Compound & Symmetry & Case & Method & Remark & Result \\
\hline
Al1 I4 Tl1 & P2$_{1}$/c, #14 & (011) surface plane & HSE06, as a correction to r2SCAN+rVV10 & about 0.3 eV less on a face of like energy & HSE06-calculated ionization energy (IE) 7.00 eV; HSE06 electron affinity 2.73 eV \\
MnP-type IrSi & Pnma & dilute Rh solute & r²SCAN & - & solution energy of Rh relative to its pure element -1.16 eV; ΔH$_{sol}$(Rh) at saturation -0.01 eV; change in supercell volume due to one Rh atom -0.6 Å³; binding energy between a vacancy and a solute Rh atom -0.10 eV \\